PBE0-D4//rev-vdW-DF2 run on gaseous KC3H9OSi in the saturated vapor over solid K4(OSiMe3)4, molecular crystal, space group F-43c, 2 formula units per primitive cell (remark: the same calculation in rev-vdW-DF2 missed its lab check on differences between like compounds; melting and decomposition are ignored; this method overstates metal-organics' vapor pressures, on average over tenfold) finished: mole fraction (at the temperature where the vapor pressure is 1 Torr) = 1.1e-06
PBE0-D4//rev-vdW-DF2 run on gaseous Zr2(thd)2(OiPr)6 in the saturated vapor over solid Zr2(thd)2(OiPr)6, molecular crystal, space group P-1, 1 formula unit per primitive cell, an ordered model of a disordered crystal (remark: the same calculation in rev-vdW-DF2 missed its lab check on differences between like compounds; melting and decomposition are ignored; this method overstates metal-organics' vapor pressures, on average over tenfold; a very soft mode may overstate the entropy and pressure) finished: mole fraction (at the temperature where the vapor pressure is 1 Torr) = 0.37
r2SCAN+rVV10//rev-vdW-DF2 run on gaseous Ga2(C7H17N2O)2(Me)4 in the saturated vapor over solid Ga2(C7H17N2O)2(Me)4 (C7H17N2O has SMILES CN(C)CC([O-])CN(C)C), molecular crystal, space group P-1, 1 formula unit per primitive cell, hypothetical packing copied from the In analogue, an ordered model of a disordered crystal (remark: the same calculation in rev-vdW-DF2 missed its lab check on differences between like compounds; melting and decomposition are ignored) finished: mole fraction (at the temperature where the vapor pressure is 1 Torr) = 0.0025
r2SCAN+rVV10//rev-vdW-DF2 run on gaseous ZnC7H14O in the saturated vapor over solid Zn4(C5H9O)4(Et)4 (C5H9O has SMILES [O-]CC1CCC1), molecular crystal, space group I41/a, 2 formula units per primitive cell (remark: the same calculation in rev-vdW-DF2 missed its lab check on differences between like compounds; melting and decomposition are ignored) finished: mole fraction (at the temperature where the vapor pressure is 1 Torr) = 0.0071